First-principles data

crystal  case  functional  remark  result
Cu adatom on fcc Cu(111)  extended 150-site supercell, bulk-truncated surface  r2SCAN  not checked against measurements  formation energy with respect to the bulk 0.89 eV
F_O defect in amorphous Ga2O3  at an O site with original Ga–O bond lengths of 1.81, 1.89 and 1.90 Å, E_F at the CBM, referenced to ½F2 and ½O2  HSE06 (relaxed in HSE06)  a learned potential made the glass; not checked against measurements; one site in one model  E^f (q = +1) 0.41 eV
SiH on the Si-terminated C49-TiSi2(021) surface (a < c < b)  -  optB88-vdW//rev-vdW-DF2  the same calculation in rev-vdW-DF2 missed its lab check  formation energy w.r.t. SiH4(g) + H2(g) -0.49 eV
RuO adsorbed on Ru(0001) precovered with 5.9 I per nm²  1.02 nm² cell  optB88-vdW//rev-vdW-DF2  the same calculation in rev-vdW-DF2 missed its lab check on clean surfaces  formation energy E_f with respect to solid ruthenium and gaseous H2O and H2 1.30 eV; ΔΔE_ads vs. clean surface (positive = weaker binding) 0.22 eV
F_O defect in amorphous InGaZnO4  O site originally coordinated by Ga (1.83 Å) and two Zn (1.93, 1.96 Å), E_F at the CBM, referenced to ½F2 and ½O2  HSE06 (relaxed in HSE06)  a learned potential made the glass; not checked against measurements; one site in one model; the ion has left its site, so it's more like an interstitial near a neutral vacancy  E^f (q = -1) 0.62 eV
N on O's site in amorphous In-Zn oxide (In:Zn = 2:1)  at an O site originally bonded to Zn at 1.96 Å, Zn at 2.04 Å, In at 2.13 Å, In at 2.20 Å, Fermi level at the conduction band minimum, against ½N2 and ½O2  DD-PBE0  a learned potential made the glass; not checked against measurements, and a related check on crystals missed; one site in one model  E^f (q = +1) 5.81 eV; E^f (q = -1) 4.01 eV
BH on the (110) surface of tungsten  -  optB88-vdW//rev-vdW-DF2  the same calculation in rev-vdW-DF2 missed its lab check  formation energy w.r.t. BH3(g) + H2(g) -1.80 eV
Ti(N(CH3)2)2(CH3)Cl adsorbed on Al-terminated Al3Ti(110)  -  r²SCAN+rVV10//rev-vdW-DF2  the same calculation in rev-vdW-DF2 missed its lab check  formation energy E_f with respect to solid titanium and gaseous CH4, NH3, HCl and H2 0.24 eV
an O vacancy near the interface of orthorhombic Hf0.5Zr0.5O2(100) on amorphous SiO2  5.7 Å into the orthorhombic Hf0.5Zr0.5O2 from interface 2, at a site bonded to 2 Hf + 1 Zr, Fermi level at the VBM of orthorhombic Hf0.5Zr0.5O2, against O2 molecules  HISS  one site in one model; the defect moves or rebonds away from this site; not checked against measurements  defect formation energy E_f for q = +2 -3.73 eV
SiH3SiHSiH3 on the Si-terminated (110) surface of Mo3Si  -  optB88-vdW//rev-vdW-DF2  the same calculation in rev-vdW-DF2 missed its lab check; an adsorbate has partly split  formation energy w.r.t. SiH4(g) + H2(g) -1.83 eV
AlH(N(CH3)3)(ads) on Pt(111)  -  optB88-vdW//rev-vdW-DF2  the same calculation in rev-vdW-DF2 missed its lab check; a pose with a barely broken bond is lower; some starts fell apart, so it may be short-lived  reaction energy to form it from solid aluminum and gaseous CH4, NH3 and H2 -0.90 eV
a Ga vacancy near the interface of Al2O3 on GaN(0001)  0.8 Å into the GaN from interface 1, the Ga face, (0001), of GaN against Al2O3, at a site bonded to 3 N + 1 O, Fermi level at the VBM of GaN, against α-Ga  HISS  one site in one model; includes a wider rearrangement of the stack; not converged with the cell's size; a hybrid's energy for a metal is a doubtful reference; not checked against measurements  defect formation energy E_f for q = -2 11.12 eV; defect formation energy E_f for q = -3 13.84 eV